Compound; Symmetry; System; Method; Remark; ⁹¹Zr anisotropic hyperfine coupling constant b (A∥ = a + 2b) [MHz]
monoclinic ZrO2; P2_1/c; O self-interstitial next to Hf at the Zr position, charge -1, spin 1/2, about C1 symmetry, nucleus: Zr with 8 O at 2.07 to 2.36 Å, 2.21 Å from the atom with the most spin; r2SCAN on HSE06 geometries; "this charge is never the stable one; the isotropic part lacks core polarization; in a test radical the isotropic part was over 25% off the all-electron value"; 0.46
HfZrO4; Pc; Ta at the Hf position next to Sr at the Hf position, polar orthorhombic phase, Hf and Zr in alternate (001) planes, charge 0, spin 1/2, about C1 symmetry, nucleus: Zr with 7 O at 2.03 to 2.29 Å, 4.01 Å from the atom with the most spin; DD-PBE0 on HSE06 geometries; "this charge is never the stable one; the isotropic part lacks core polarization"; -5.27